Computed values

## ZrSiO<sub>4</sub> with an amorphous structure, reaction Zr-O + NH3 → Zr-NH2 + H-O of one molecule with one Zr-O bond, at one 1.98 Å bond picked for a low transition state, with the attacked Zr bonded to 6 O, and the leaving O to 2 Zr at an angle of 103° to the bond
transition-state theory on r2SCAN+rVV10 results
remark: not checked against measurements; a learned potential made the glass; other bonds change too; may be several orders of magnitude too high; the search is unsure in glasses with a metal; the attacked bond doesn't fully break; no tunnelling or back reaction
log10 rate coefficient (s⁻¹, molecule already at the bond, 25 °C): -6.7
log10 of the reaction rate per bond in s⁻¹ at 25 °C, in equilibrium with the gas at 1 bar: -6.7

## diffusion of subsurface B toward the Al-terminated NiAl(100) surface, 1.5 B atoms/nm², from its most stable site up to 2.15 Å deep to that on the surface
RPBE + harmonic transition-state theory on rescaled rev-vdW-DF2 geometries and vibrations results
remark: not checked against measurements; a host atom moved far off its site; metastable, as a structure with a displaced host atom lies lower; the saddle leads to a state with a displaced host atom
decimal logarithm of the rate constant k in reciprocal seconds at 200 °C: 9.4
decimal logarithm of the rate constant k in reciprocal seconds at 300 °C: 10.0
decimal logarithm of the rate constant k in reciprocal seconds at 400 °C: 10.5

## outward diffusion of C at the stepped Rh(211) surface, 1.4 C atoms/nm², from its most stable site up to 2.15 Å deep to that on the surface
BEEF-vdW + harmonic transition-state theory on rescaled rev-vdW-DF2 geometries and vibrations results
remark: the same calculation in rev-vdW-DF2 missed its lab check
decimal logarithm of the rate constant k in reciprocal seconds at 200 °C: 4.9
decimal logarithm of the rate constant k in reciprocal seconds at 300 °C: 6.3
decimal logarithm of the rate constant k in reciprocal seconds at 400 °C: 7.3

## TeO<sub>2</sub> with an amorphous structure, reaction Te-O + NH3 → Te-NH2 + H-O of one molecule with one Te-O bond, at one 1.84 Å bond picked for a low transition state, with the attacked Te bonded to 4 O, and the leaving O to 1 Te
transition-state theory on r2SCAN+rVV10 results
remark: not checked against measurements; a learned potential made the glass; may be several orders of magnitude too high; the attacked bond doesn't fully break; no tunnelling or back reaction
log10 rate coefficient (s⁻¹, molecule already at the bond, 25 °C): 1.1
log10 of the reaction rate per bond in s⁻¹ at 25 °C, in equilibrium with the gas at 1 bar: -11.5

## inward migration of H at the mixed Mo/Si-terminated (110) surface of tetragonal MoSi<sub>2</sub>, the most weakly bound atom of an adsorbed layer of 9.3 H atoms/nm² (5 per cell), with the others left on the surface, from its most stable site up to 2.15 Å deep to that 2.15 to 4.3 Å deep, no tunneling
BEEF-vdW + harmonic transition-state theory on rescaled rev-vdW-DF2 geometries and vibrations results
remark: not checked against measurements
decimal logarithm of the rate constant k in reciprocal seconds at 200 °C: 6.5
decimal logarithm of the rate constant k in reciprocal seconds at 300 °C: 7.7
decimal logarithm of the rate constant k in reciprocal seconds at 400 °C: 8.5

## N diffusion toward the bulk at the Al-terminated RuAl(100) surface, the most weakly bound atom of an adsorbed layer of 5.6 N atoms/nm² (4 per cell), with the others left on the surface, from its most stable site on the surface to that up to 2.15 Å deep
BEEF-vdW + harmonic transition-state theory on rescaled rev-vdW-DF2 geometries and vibrations results
remark: not checked against measurements; the saddle leads to a state with another adatom moved
decimal logarithm of the rate constant k in reciprocal seconds at 200 °C: -4.2
decimal logarithm of the rate constant k in reciprocal seconds at 300 °C: -1.2
decimal logarithm of the rate constant k in reciprocal seconds at 400 °C: 0.9

## oxygen outdiffusion at the ruthenium (10-11) surface, the most weakly bound atom of an adsorbed layer of 15.1 O atoms/nm² (10 per cell), with the others left on the surface, from its most stable site 2.15 to 4.3 Å deep to that up to 2.15 Å deep
r2SCAN+rVV10 + harmonic transition-state theory on rescaled rev-vdW-DF2 geometries and vibrations results
remark: not checked against measurements
decimal logarithm of the rate constant k in reciprocal seconds at 200 °C: 2.7
decimal logarithm of the rate constant k in reciprocal seconds at 300 °C: 4.5
decimal logarithm of the rate constant k in reciprocal seconds at 400 °C: 5.8

## In<sub>2</sub>O<sub>3</sub> with an amorphous structure, reaction In-O + H2 → In-H + H-O of one molecule with one In-O bond, at one 2.05 Å bond picked for a low product, with the attacked In bonded to 5 O, and the leaving O to 3 In at angles of 100° and 141° to the bond
transition-state theory on r2SCAN+rVV10 results
remark: not checked against measurements; a learned potential made the glass; the search is unsure in glasses with a metal; reducing the cations instead may be far more favourable; the attacked bond doesn't fully break; no tunnelling or back reaction
log10 rate coefficient (s⁻¹, molecule already at the bond, 400 °C): 11.9
log10 of the reaction rate per bond in s⁻¹ at 400 °C, in equilibrium with the gas at 1 bar: -0.6
log10 rate coefficient (s⁻¹, molecule already at the bond, 900 °C): 12.3
log10 of the reaction rate per bond in s⁻¹ at 900 °C, in equilibrium with the gas at 1 bar: 2.6

## outward diffusion of F at the Si/Ti-terminated Ti5Si3(0001) surface, the most weakly bound atom of an adsorbed layer of 10.4 F atoms/nm² (5 per cell), with the others left on the surface, from its most stable site 2.15 to 4.3 Å deep to that up to 2.15 Å deep
RPBE + harmonic transition-state theory on rescaled rev-vdW-DF2 geometries and vibrations results
remark: not checked against measurements
decimal logarithm of the rate constant k in reciprocal seconds at 200 °C: 3.1
decimal logarithm of the rate constant k in reciprocal seconds at 300 °C: 4.7
decimal logarithm of the rate constant k in reciprocal seconds at 400 °C: 5.9

## amorphous SiOCN with 11% H (modelled as Si40O40N18C10H14), reaction Si-N + CH3OH → Si-OCH3 + H-N of one molecule with one Si-N bond, at one 1.74 Å bond picked for a low transition state, with the attacked Si bonded to 1 O and 3 N, and the leaving N to 3 Si at angles of 110° and 115° to the bond
transition-state theory on r2SCAN+rVV10 results
remark: not checked against measurements; the glass is a bond-switching model; may be several orders of magnitude too high; the attacked bond doesn't fully break; no tunnelling or back reaction
log10 rate coefficient (s⁻¹, molecule already at the bond, 25 °C): -0.5
log10 of the reaction rate per bond in s⁻¹ at 25 °C, in equilibrium with the gas at 1 bar: -0.5

## densified amorphous SiO2, reaction Si-O + NH3 → Si-NH2 + H-O of one molecule with one Si-O bond, at one 1.62 Å bond picked as typical, with the attacked Si bonded to 4 O, and the leaving O to 2 Si at an angle of 125° to the bond
transition-state theory on r2SCAN+rVV10 results
remark: not checked against measurements; the glass is a bond-switching model; other bonds change too; may be several orders of magnitude too high; includes the molecule's move from another atom, where it may react more easily; a higher saddle may lie on the way; no tunnelling or back reaction
log10 rate coefficient (s⁻¹, molecule already at the bond, 25 °C): -10.4

## outward migration of boron at the Ni/Si-terminated (010) surface of NiSi, axes b < a < c, 1.7 B atoms/nm², from its most stable site up to 2.15 Å deep to that on the surface
BEEF-vdW + harmonic transition-state theory on rescaled rev-vdW-DF2 geometries and vibrations results
remark: not checked against measurements; a host atom moved far off its site; metastable, as a structure with a displaced host atom lies over 1 eV lower
decimal logarithm of the rate constant k in reciprocal seconds at 200 °C: 8.3
decimal logarithm of the rate constant k in reciprocal seconds at 300 °C: 9.1
decimal logarithm of the rate constant k in reciprocal seconds at 400 °C: 9.8

## diffusion of subsurface H toward the Si-terminated ZrSi<sub>2</sub>(021) surface, axes c < a < b, the most weakly bound atom of an adsorbed layer of 9.8 H atoms/nm² (6 per cell), with the others left on the surface, from its most stable site 2.58 to 5.16 Å deep to that up to 2.58 Å deep, no tunneling
r2SCAN+rVV10 + harmonic transition-state theory on rescaled rev-vdW-DF2 geometries and vibrations results
remark: not checked against measurements
decimal logarithm of the rate constant k in reciprocal seconds at 200 °C: 10.2
decimal logarithm of the rate constant k in reciprocal seconds at 300 °C: 10.8
decimal logarithm of the rate constant k in reciprocal seconds at 400 °C: 11.1

## WO<sub>3</sub> with an amorphous structure, reaction W-O + H2O → W-OH + H-O of one molecule with one W-O bond, at one 1.94 Å bond picked as typical, with the attacked W bonded to 6 O, and the leaving O to 2 W at an angle of 121° to the bond
transition-state theory on r2SCAN+rVV10 results
remark: not checked against measurements; a learned potential made the glass; other bonds change too; its cells are open ones, with large voids; the search is unsure in glasses with a metal; the highest of 2 saddles; includes the molecule's move from another atom, where it may react more easily; rough, as the saddle's unstable mode wasn't resolved; a higher saddle may lie on the way; no tunnelling or back reaction
log10 rate coefficient (s⁻¹, molecule already at the bond, 400 °C): 0.8
log10 rate coefficient (s⁻¹, molecule already at the bond, 900 °C): 5.4

## sulfur outdiffusion at the niobium (110) surface, 1.6 S atoms/nm², from its most stable site 2.15 to 4.3 Å deep to that up to 2.15 Å deep
rev-vdW-DF2 + harmonic transition-state theory results
remark: not checked against measurements
decimal logarithm of the rate constant k in reciprocal seconds at 200 °C: -4.6
decimal logarithm of the rate constant k in reciprocal seconds at 300 °C: -1.5
decimal logarithm of the rate constant k in reciprocal seconds at 400 °C: 0.7

## inward diffusion of H at the Si/Ti-terminated TiSi(210) surface, axes b < c < a, the most weakly bound atom of an adsorbed layer of 10.3 H atoms/nm² (10 per cell), with the others left on the surface, from its most stable site on the surface to that up to 2.15 Å deep, no tunneling
BEEF-vdW + harmonic transition-state theory on rescaled rev-vdW-DF2 geometries and vibrations results
remark: not checked against measurements; the saddle leads to a state with another adatom moved
decimal logarithm of the rate constant k in reciprocal seconds at 200 °C: 5.6
decimal logarithm of the rate constant k in reciprocal seconds at 300 °C: 6.9
decimal logarithm of the rate constant k in reciprocal seconds at 400 °C: 7.8